{"compound": "Co3PdNi3", "space_group": "I4mm", "system": "(100) surface, 5.0 Å film", "method": "r²SCAN", "net moment [μB per atom]": 1.24}
{"compound": "Y4Al2O", "space_group": "I4/mmm", "system": "(100) surface, 11.4 Å film", "method": "r2SCAN+rVV10", "surface energy [J/m²]": 1.32}
{"compound": "Ti-W-Ru compound Ti4WRu3", "space_group": "P4/mmm", "system": "(110) slab, slab thickness = 10.8 Å", "method": "r2SCAN+rVV10", "work function [eV]": 4.63}
{"compound": "ReSSe", "space_group": "I-4m2", "system": "neutral hydrogen at an interstitial site (H_i), 24-atom supercell, referenced to the pure elements", "method": "HSE06", "remark": "doubtful: it includes the strain energy of another functional's geometry", "defect formation energy [eV]": 1.31}
{"compound": "barium aluminum sulfide (BaAl2S4)", "space_group": "P4/nbm", "system": "(100) slab, slab thickness = 7.7 Å", "method": "HSE06", "mean distance to the nearest neighbour [Å]": 2.388, "distance between the film's outermost nuclei [Å]": 6.364, "shortest distance between two atoms [Å]": 2.239}
{"compound": "NbGaF6", "system": "(001) film, about 13 Å thick (on the ordered crystal's own axes), with Cl for the outermost F", "method": "GGA-PBEsol", "electron affinity [eV]": 4.41}
{"compound": "hafnium tantalum platinum sulfide (HfTa2Pt2S10)", "space_group": "P-1", "system": "chlorine replacing sulfur (Cl_S) (next to 1 Hf and 2 Ta), 1 of 20 replaced", "method": "rev-vdW-DF2", "density of states within about 0.4 eV of the Fermi level [states/eV per atom]": 0.339}
{"compound": "barium copper arsenide (BaCu6As2)", "space_group": "P4/mmm", "method": "rev-vdW-DF2", "density of states within about 0.4 eV of the Fermi level [states/eV per atom]": 0.301}
{"compound": "InAl4P4As", "space_group": "R3m", "method": "GGA-PBEsol", "hole mass (harmonic mean over directions) [m_e]": 0.331, "shear modulus (Hill average) [GPa]": 41.12, "Young's modulus (Hill average) [GPa]": 105.2, "elastic constant C11 [GPa]": 141.9, "elastic constant C12 [GPa]": 51.95}
{"compound": "BaIn2O4", "space_group": "I41/amd", "system": "P substituting for O, 1 in 16", "method": "r²SCAN", "remark": "doubtful", "substitution energy [eV]": 4.83}
{"compound": "ordered SnS1.6Se0.4", "space_group": "P-3m1", "system": "bromine replacing sulfur (Br_S) (site 3 of 4), 1 of 24 replaced", "method": "rVV10", "remark": "doubtful", "substitution energy [eV]": -0.21}
{"compound": "La-Pd-Zn compound La2PdZn", "space_group": "P2_1/m", "system": "(110) slab, slab thickness = 10.6 Å", "method": "rev-vdW-DF2", "density of states within about 0.2 eV of the Fermi level [states/eV per atom]": 1.088}
{"compound": "A15 Cr3Ir", "system": "indium replacing iridium (In_Ir), 1 of 8 replaced", "method": "SevenNet-0 (machine-learned potential)", "substitution energy [eV]": 1.72}
{"compound": "ordered Mg0.25Cd1.75Si", "space_group": "P-43m", "method": "SCAN", "remark": "doubtful", "refractive index at 589 nm": 4.125, "extinction coefficient at 589 nm": 3.443, "refractive index at 193 nm": 0.508}
{"compound": "Ni-Bi compound NiBi", "space_group": "Cmcm", "system": "(100) slab, slab thickness = 9.2 Å", "method": "r2SCAN+rVV10", "remark": "doubtful", "density of states within about 0.2 eV of the Fermi level [states/eV per atom]": 0.562}
{"compound": "palladium silicide (Pd2Si)", "space_group": "P4/nmm", "system": "(100) slab, slab thickness = 3.7 Å", "method": "GGA-PBEsol", "surface energy [J/m²]": 1.45}